## a-HfO2 with a surface OH coverage of 6.7 per nm², reaction O-[C4H12NSi]* + Hf(OiPr)4 → O-Hf(OiPr)3* + [C4H12NSi]OiPr (Hf(OiPr)4 = tetraisopropoxohafnium) at a full inhibitor layer of bis(dimethylamino)dimethylsilane (bound by SiMe2(NMe2)2 + H* → SiC4H12N* + C2H7N; 1.7 per nm²), 1.19 nm² of surface per supercell
optB88-vdW//r²SCAN+rVV10 results
remark: not checked against measurements; crowded by its periodic images; one patch of a glass that a learned potential made
activation barrier from the adsorbed state: 2.05 eV